DFT results

Formula & Symmetry & Case & Theory & Remark & Result & experiment \\
\hline
RaMgBiH & P3m1 & - & HSE & - & V/N 28.3 Å^3/atom & - \\
NbRuIrMo & Pmmm & - & sX-LDA & - & density of states within about 0.2 eV of the Fermi energy 0.754 states/eV per atom; average v$_{F}$ 7.209 10⁵ m/s & - \\
YAg$_{2}$Zn$_{2}$ & I4/mmm & (110) in-plane biaxial strain of +1.2% & HSE & - & calculated electronic band gap 0.00 eV & - \\
Zr5TaC2N4 & P-6m2 & - & r²SCAN & - & phonon-limited basal-plane resistivity at 300 K 27.37 micro-ohm cm; phonon-limited resistivity along the c axis at 300 K 25.09 micro-ohm cm; electron-phonon coupling parameter 0.296; average distance an electron travels between collisions at 300 K 9.625 nm & - \\
ordered Mg$_{0.25}$Cd$_{0.75}$Se$_{0.25}$S$_{0.25}$Te$_{0.5}$ & Pm & - & r²SCAN & - & V/N 30.4 Å^3/atom & - \\
Hf$_{3}$PtS$_{3}$Se$_{5}$ & P3m1 & (0001) biaxial strain, ε$_{∥}$ = +2%, ε$_{⊥}$ = 0 & HISS+SOC & - & calculated lowest direct band-gap energy E$_{dir}$ 1.895 eV & - \\
SrNiZn$_{2}$ & R3m & same cell size and shape as SrNiCu$_{2}$ & GGA-PBEsol & - & density of states within about 0.2 eV of the Fermi energy 0.530 states/eV per atom; average v$_{F}$ 5.553 10⁵ m/s & - \\
half-Heusler HfRhSb & F$\bar{4}$3m & - & r²SCAN & - & a-axis lattice constant 6.265 Å; crystallographic density D$_{x}$ 10.89 g/cc; mean nearest-neighbour distance 2.713 Å & a = 6.236 Å (MgAgAs type) \\
NiAg$_{2}$ & I4/mmm & - & r²SCAN & - & crystallographic density D$_{x}$ 10.21 g/cc; mean nearest-neighbour distance 2.657 Å; a-axis lattice constant 2.805 Å; c-axis length 11.35 Å; average of the 12 shortest interatomic distances from the Ag site 2.793 Å & - \\
lithium hydrogen selenide (LiHSe) & Cc & uniaxially strained by -0.8% along [001] & HSE & - & first-shell H bond distance (max.) 1.467 Å; average lateral strain 0.197 % & - \\
ScO2 & C2/m & +3% uniaxial strain along [100] & optB88-vdW & - & E$_{strained}$ − E$_{unstrained}$ 6.826 meV atom⁻¹; uniaxial stress (+ tensile, − compressive) 7.144 GPa & - \\
full-Heusler MnNi$_{2}$Al & - & - & HISS & doubtful & minimum optical phonon frequency ω$_{min}$ at the Γ point (imaginary modes negative) 234.1 1/cm & - \\
ordered In$_{0.5}$Ga$_{0.5}$P$_{0.25}$Sb$_{0.75}$ & Cm & under 1.5 GPa pressure & SevenNet-l3i5 (machine-learned potential) & without LO-TO splitting & maximum zone-center phonon frequency (no LO-TO splitting) 334 1/cm & - \\
PtAg$_{3}$ & Pm$\bar{3}$m & (111) in-plane biaxial strain of +2% & HSE12s & - & density of states within about 0.2 eV of the Fermi energy 0.232 states/eV per atom; E$_{strained}$ − E$_{unstrained}$ 7.437 meV atom⁻¹; average in-plane stress (σ$_{xx}$ + σ$_{yy}$)/2 (tensile > 0) 3.515 GPa & - \\
Pt3Cu & Cmmm & - & rSCAN & - & calculated electronic band gap 0.00 eV & - \\
Ba$_{2}$PtSe & P4/mmm & - & PET-MAD-S 1.6+D3(BJ) (machine-learned potential) & - & Voigt–Reuss–Hill shear modulus 22.79 GPa; Young's modulus (Voigt–Reuss–Hill average) 57.84 GPa; elastic tensor component C$_{11}$ 73.01 GPa; elastic tensor component C$_{12}$ 40.60 GPa; elastic tensor component C$_{13}$ 13.39 GPa; elastic tensor component C$_{33}$ 94.86 GPa & - \\